First-principles data

Within ωB97M-V/SMD//B3LYP-D4 with no outer waters, the water-solvated [Bi(C₂H₅O₇P₂)(H₂O)₄] complex (roughly pentagonal bipyramidal, singlet, ligand bound by 1 alcohol O and 2 phosphoryl O, protonated at phosphoryl O ×2; ligand, in any protonation state: 1-hydroxyethane-1,1-diphosphonate) is found to have a highest occupied MO energy of -9.335 eV, an energy of the lowest unoccupied molecular orbital (which may be diffuse) of 0.635 eV, an implicit-solvent free energy of solvation of -256.6 kJ/mol and an electric dipole moment of 23.10 D.

Within ωB97M-V/SMD//B3LYP-D4 with no outer waters, the [Cu(C₂H₃O₂)₃(H₂O)₂]⁻ anion in water (square pyramidal, doublet, ligand bound by 3 carboxyl O; ligand, in any protonation state: acetate) is found to have a highest occupied MO energy of -9.845 eV, an energy of the lowest unoccupied molecular orbital (which may be diffuse) of -0.226 eV, an implicit-solvent free energy of solvation of -237.0 kJ/mol and a dipole moment about the center of mass of 4.05 D.